We ran LAK on r2SCAN geometries on MgZnO2 (Pmc21) with Ge on 3.12% of the Mg sites (6.6×10²⁰ cm⁻³) (ordered alloy, periodic array of neutral dopants, at the undoped r2SCAN lattice, no spin-orbit coupling) (remark: not checked against measurements) and found that its calculated first moment of the second-lowest in-gap impurity band, measured from the VBM is 1.53 eV, its calculated second-lowest in-gap impurity band bottom above the VBM is 1.46 eV, its calculated E_top(second-lowest impurity band, in gap) − E_VBM is 1.55 eV, its electron occupancy of the next-to-lowest impurity band in the gap is 100 %, its share on Ge of the second-lowest impurity band in the gap is 29 % and its projection onto Ge's neighbours of the second-lowest in-gap impurity band is 53 %.

We ran LAK on r2SCAN geometries on In2O3 (Ia-3) with Se on 4.17% of the O sites (1.9×10²¹ cm⁻³) (periodic array of neutral dopants, at the undoped r2SCAN lattice, no spin-orbit coupling) (remark: not checked against measurements) and found that its calculated first moment of the second-lowest in-gap impurity band, measured from the VBM is 0.71 eV, its calculated second-lowest in-gap impurity band bottom above the VBM is 0.65 eV, its calculated E_top(second-lowest impurity band, in gap) − E_VBM is 0.77 eV, its electron occupancy of the next-to-lowest impurity band in the gap is 100 %, its share on Se of the second-lowest impurity band in the gap is 30 % and its projection onto Se's neighbours of the second-lowest in-gap impurity band is 8 %.

When I-substituted In₂O₃ (Ia-3, 1.04% of O atoms replaced, dopant density 4.8×10²⁰ cm⁻³) (periodic array of neutral dopants, at the undoped r2SCAN lattice, no spin-orbit coupling) is calculated with LAK on r2SCAN geometries (remark: not checked against measurements), the calculated first moment of the second-lowest in-gap impurity band, measured from the VBM is 0.48 eV, the calculated second-lowest in-gap impurity band bottom above the VBM is 0.47 eV, the calculated E_top(second-lowest impurity band, in gap) − E_VBM is 0.49 eV, the electron occupancy of the next-to-lowest impurity band in the gap is 100 %, the share on I of the second-lowest impurity band in the gap is 22 % and the projection onto I's neighbours of the second-lowest in-gap impurity band is 4 %.

We ran HSE06 on r2SCAN geometries on P-doped β-Ga₂O₃ (C2/m, 8.33% of Ga sites substituted, 3.2×10²¹ cm⁻³) (periodic array of neutral dopants, site beside 4 O, at the undoped r2SCAN lattice, site symmetry m, no spin-orbit coupling) (remark: not checked against measurements; another form is close in energy, and other methods may prefer it) and found that its calculated first moment of the second-lowest in-gap impurity band, measured from the VBM is 2.14 eV, its calculated second-lowest in-gap impurity band bottom above the VBM is 1.81 eV, its calculated E_top(second-lowest impurity band, in gap) − E_VBM is 2.30 eV, its electron occupancy of the next-to-lowest impurity band in the gap is 100 %, its share on P of the second-lowest impurity band in the gap is 33 % and its projection onto P's neighbours of the second-lowest in-gap impurity band is 27 %.